- low cristobalite (silica): PBEsol (remark: doubtful) linear expansion coefficient α∥c at room temperature 41.66 ×10⁻⁶ K⁻¹ [measured: linear thermal expansion coefficient = 52.7 10⁻⁶/K (low cristobalite, along c, 301 to 491 K)]
- delafossite InCuO2 [R-3m, no. 166]: PBEsol (remark: doubtful) linear expansion coefficient α∥c at room temperature 2.285 ×10⁻⁶ K⁻¹
- Rb2HgO2 [I4/mmm]: PBEsol (remark: doubtful) linear expansion coefficient α∥c at room temperature 7.436 ×10⁻⁶ K⁻¹
- hcp magnesium, P = 1 GPa: PBEsol (remark: doubtful) linear expansion coefficient α∥c at room temperature 24.97 ×10⁻⁶ K⁻¹ [measured: Mg (P63/mmc) at ambient pressure: linear thermal expansion coefficient = 26 10⁻⁶/K (along c, 293 K)]
- InB2N3 [P3m1, no. 156]: PBEsol (remark: doubtful) linear expansion coefficient α∥c at room temperature -0.269 ×10⁻⁶ K⁻¹